Calculated properties

formula	symmetry	case	theory	result	measured
tetragonal potassium metaniobate	-	ε_[100] = +1.6%, uniaxial	PBEsol	lattice constant c 4.037 Å; D_calc 4.633 g/cc; mean NN distance 2.105 Å; d_min(K–first shell) 2.780 Å; first-shell K bond distance (max.) 2.921 Å; average strain perpendicular to the loading direction -0.402 %	unstrained KNbO3 (orthorhombic, Amm2): density 4.617 g/cm³; unstrained KNbO3 (tetragonal, P4mm): a = 3.997, c = 4.064 Å (phase above 224 C)
SnHfMg4O8	No. 10	-	PBE	D_calc 5.380 g/cc; mean NN distance 2.049 Å; unit-cell parameter a 5.198 Å; lattice parameter b 3.110 Å; lattice constant c 9.973 Å; β (conventional cell) 90.48 deg	-
Nb3W	No. 51	-	PBEsol	lowest q = 0 optical phonon frequency ν_opt (minus sign if imaginary) 85.06 1/cm	-
MgCd2Zn2S5	R3m	at 2 GPa	PBE	εs 8.8	-